isolated neutral Cu–Re atom pair, spin treatment: unrestricted, state: lowest found
functional: scalar-relativistic Hartree-Fock
remark: unlike r2SCAN's
net number of unpaired electrons at 0.35 Å: 2
net number of unpaired electrons at 1.5 Å: 6
net number of unpaired electrons at 1.6 Å: 6

isolated neutral Cs–W atom pair, spin treatment: unrestricted, state: lowest found
functional: scalar-relativistic MP2
remark: unlike r2SCAN's
net number of unpaired electrons at 1.3 Å: 1

an isolated pair of neutral Co and Pt atoms, lowest electronic state found, spin-unrestricted
functional: scalar-relativistic PBE0
remark: unlike r2SCAN's
net number of unpaired electrons at 0.6 Å: 3

isolated neutral Fe–Cu atom pair, spin treatment: unrestricted, state: lowest found
functional: scalar-relativistic ωB97M-V
remark: unlike r2SCAN's
net number of unpaired electrons at 1.8 Å: 3
net number of unpaired electrons at 2 Å: 3

isolated neutral Si–P atom pair, spin treatment: unrestricted, state: lowest found
functional: scalar-relativistic r2SCAN
net number of unpaired electrons at 1 Å: 1
net number of unpaired electrons at 1.1 Å: 1
net number of unpaired electrons at 1.2 Å: 1
net number of unpaired electrons at 1.3 Å: 1
net number of unpaired electrons at 1.4 Å: 1
net number of unpaired electrons at 1.5 Å: 1

isolated neutral Fe–Ga atom pair, spin treatment: unrestricted, state: lowest found
functional: scalar-relativistic CCSD(T)
remark: unlike r2SCAN's
net number of unpaired electrons at 1.2 Å: 1

isolated neutral Al–Zr atom pair, spin treatment: unrestricted, state: lowest found
functional: scalar-relativistic ωB97M-V
remark: unlike r2SCAN's
net number of unpaired electrons at 1.1 Å: 1

an isolated pair of neutral Al and Nb atoms, lowest electronic state found, spin-unrestricted
functional: scalar-relativistic CCSD(T)
remark: less sure, as one determinant describes the pair poorly; unlike r2SCAN's
net number of unpaired electrons at 1.8 Å: 0.00

isolated neutral Mo–Cs atom pair, spin treatment: unrestricted, state: lowest found
functional: scalar-relativistic Hartree-Fock
remark: unlike r2SCAN's
net number of unpaired electrons at 1.2 Å: 1
net number of unpaired electrons at 1.8 Å: 5
net number of unpaired electrons at 2 Å: 5

an isolated pair of neutral S and Co atoms, lowest electronic state found, spin-unrestricted
functional: scalar-relativistic CCSD(T)
remark: unlike r2SCAN's
net number of unpaired electrons at 1.3 Å: 1

isolated neutral In–Cs atom pair, spin treatment: unrestricted, state: lowest found
functional: scalar-relativistic r2SCAN
net number of unpaired electrons at 2.8 Å: 2
net number of unpaired electrons at 3 Å: 2

isolated neutral P–I atom pair, spin treatment: unrestricted, state: lowest found
functional: scalar-relativistic r2SCAN
net number of unpaired electrons at 0.6 Å: 2
net number of unpaired electrons at 0.7 Å: 2
net number of unpaired electrons at 0.8 Å: 2
net number of unpaired electrons at 0.9 Å: 2
net number of unpaired electrons at 1 Å: 2
net number of unpaired electrons at 1.1 Å: 2

an isolated pair of neutral Ar and Xe atoms, lowest electronic state found, spin-unrestricted
functional: scalar-relativistic r2SCAN
remark: spin-contaminated, so the true ground state's may differ
net number of unpaired electrons at 0.3 Å: 2

an isolated pair of neutral Kr and Hg atoms, lowest electronic state found, spin-unrestricted
functional: scalar-relativistic r2SCAN
remark: spin-contaminated, so the true ground state's may differ
net number of unpaired electrons at 0.45 Å: 0.00

isolated neutral In–Hg atom pair, spin treatment: unrestricted, state: lowest found
functional: scalar-relativistic ωB97M-V
remark: unlike r2SCAN's
net number of unpaired electrons at 0.6 Å: 3
net number of unpaired electrons at 1.2 Å: 1

an isolated pair of neutral Cl and Sn atoms, lowest electronic state found, spin-unrestricted
functional: scalar-relativistic r2SCAN
net number of unpaired electrons at 0.25 Å: 1
net number of unpaired electrons at 0.3 Å: 1
net number of unpaired electrons at 0.35 Å: 1
net number of unpaired electrons at 0.4 Å: 1
net number of unpaired electrons at 0.45 Å: 3
net number of unpaired electrons at 0.5 Å: 3